## Hg2ZnTe2Se (Imm2)
HSE06 results
theoretical E_gap: 0.37 eV

## MgGa2O4 (P4122)
HSE06 results
theoretical E_gap: 4.76 eV

## tetragonal ZnCdBr4 (No. 110)
HSE06 results
theoretical E_gap: 4.00 eV

## BaAs (P-62m)
HSE06 results
theoretical E_gap: 0.96 eV

## marcasite-type OsP2 (No. 58)
HSE06 results
theoretical E_gap: 1.41 eV
measured: band gap 1.2 eV (C18)

## VW6O12 (R-3)
HSE06 results
theoretical E_gap: 1.28 eV

## Sr2La3Nb3O14 (C2)
HSE06 results
theoretical E_gap: 4.65 eV

## Ca3As2O6 (R-3)
G0W0 with spin-orbit coupling results
theoretical E_gap: 5.78 eV

## hexagonal Nb3LaS6 (No. 182)
HSE06 results
theoretical E_gap: 1.23 eV

## HfV3O8 (Pc)
r2SCAN+U results
theoretical E_gap: 0.78 eV

## Tl2SiTe3 (Pnma)
HSE06 results
theoretical E_gap: 0.50 eV

## rhombohedral InTlS2 (No. 166)
r2SCAN results
theoretical E_gap: 0.97 eV
measured: InTlS2 (C2/c): band gap 2.2 eV (indirect)

## cubic PbBi2Si3O12Te (No. 198)
HSE06 results
theoretical E_gap: 5.04 eV

## monoclinic Zr2SrBaSeS5 (No. 11)
r2SCANh results
theoretical E_gap: 1.16 eV

## triclinic WTiO5 (No. 2)
r2SCANh results
theoretical E_gap: 3.50 eV

## tetragonal TiZr3O8 (No. 121)
HSE06 results
theoretical E_gap: 5.20 eV